At the HSE06 with spin–orbit coupling level, Ca3Cu2Zn2As4 (space group P-3m1) shows an intrinsic Seebeck coefficient along the c axis at 300 K of 219 uV/K. At the r2SCAN with HSE06 band edges level, a Ni atom occupying an Y lattice site (Ni_Y) in β-yttrium disilicate shows a (2−/3−) level's depth below the conduction band minimum of 0.10 eV. At the r2SCAN meta-GGA level, 197Au Mössbauer spectroscopy of AuSrTeO6 (space group C2, No. 5) shows a gold quadrupole splitting Δ of -1.11 mm/s, an electric field gradient Vzz at Au of -9.64 ×10²¹ V/m² and an electric field gradient asymmetry η at the gold nucleus of 0.72. According to DD-RSH-CAM, N on Te's site in CaYCuTeSe2 (space group Cmcm) has a (0/−) level relative to the valence band maximum of 0.32 eV and a (0/−) level's depth below the conduction band minimum of 1.42 eV. According to r2SCAN with spin–orbit coupling, Co7V3 (space group C2/m, No. 12) has a magnetocrystalline anisotropy constant of 0.014 MJ/m³ and a MCA energy of 0.0010 meV per magnetic atom. At the r2SCAN+rVV10 level, F-43m CuCl(100) on I-42d ZnGeP2(100), fit 2 (remark: this method missed its lab check) shows a valence band discontinuity ΔEv (positive if higher in the film) of 0.41 eV and a conduction band discontinuity ΔEc (positive if higher in the film) of -0.09 eV. According to r2SCAN with spin–orbit coupling, Cu2Pd9Cr (space group P4/mmm, No. 123) has a magnetocrystalline anisotropy constant of -0.53 MJ/m³ and a MCA energy of -0.57 meV per magnetic atom. According to r2SCAN meta-GGA, PtRh2Ru (space group I-4m2, No. 119) has an electric field gradient Vzz at Ru of -0.47 ×10²¹ V/m², a modulus of the ruthenium nuclear quadrupole coupling e²Qq/h of 5.22 MHz, a highest-frequency Ru NQR line of 1.57 MHz, an electric field gradient Vzz at Pt of -1.32 ×10²¹ V/m² and an electric field gradient asymmetry η at the platinum nucleus of 0.00. According to HSE06 with spin–orbit coupling, holes in AlBa2Te4 (space group P21/m, No. 11) has a 600 K Seebeck coefficient when doped to 1e+18 carriers per cubic centimeter of 0 uV/K, a 600 K Seebeck coefficient when doped to 1e+19 carriers per cubic centimeter of 0 uV/K and a 600 K Seebeck coefficient when doped to 1e+21 carriers per cubic centimeter of 4 uV/K. At the r2SCAN meta-GGA level, 193Ir Mössbauer spectroscopy of IrTaB3 (space group Cmcm, No. 63) shows an iridium quadrupole splitting Δ of -1.79 mm/s, an electric field gradient Vzz at Ir of -10.7 ×10²¹ V/m² and an electric field gradient asymmetry η at the iridium nucleus of 0.74. According to r2SCAN+rVV10, In2ZnTeSe3 (space group P1, No. 1) has a width of the largest phonon bandgap of 19 cm^-1. At the r2SCAN+rVV10 level, Ni3Sn4(100) [C2/m] on top of ZnGeN2(120) [Pna21] shows a potential step due to the interface dipole of -0.39 eV.